First-principles data

- a Ge vacancy near the interface of GeO2 on Ge(001), 0.1 Å into the amorphous GeO2 from interface 2, at a site bonded to 1 Ge + 3 O: DFT-HSE06 (remark: one site in one model; a metastable level; the defect moves or rebonds away from this site; this method missed its lab check) transition level above valence band of Ge (-1/-2) 0.42 eV, transition level below conduction band of Ge (-1/-2) 0.24 eV, transition level above valence band of amorphous GeO2 (-1/-2) 3.59 eV, transition level below conduction band of amorphous GeO2 (-1/-2) 1.59 eV